DFT results

crystal & space group & system & theory & remark & net magnetic moment [μB per atom] \\
\hline
MnFeW2Si4 & Pmc21 & 2 + 2 superlattice & PBE & - & 0.26 \\
Li$_{2}$VS$_{2}$ & Fmm2 & - & PBE & - & 0.37 \\
MnFeNi$_{2}$ & I4/mmm & - & PBE & - & 1.84 \\
CoNiCu & Imm2 & - & PBEsol & - & 0.74 \\
manganese disulphide & - & atomically thin sheet & LDA & not the ground state & 0.91 \\
Pd$_{2}$Fe$_{2}$CoPtNi$_{2}$ & Pmmm & 1/1 SL & PBEsol & - & 1.31 \\
CoNiCu$_{2}$ & P3m1 & - & PBE & - & 0.54 \\
FePdNiPt & P4/mmm & 1/1 SL & WC & - & 1.14 \\
MnFeS$_{2}$O$_{8}$ & Amm2 & 2/2 SL & PBE+U & - & 0.75 \\
Ba2TiRuO6 & P4/mmm & - & TPSS & - & 0.19 \\
MnCrRhCo & P4/nmm & 1/1 SL & PBE & - & 1.74 \\
LaCeCu2Sn2 & P-3m1 & 1 + 1 superlattice & PBE & - & 0.15 \\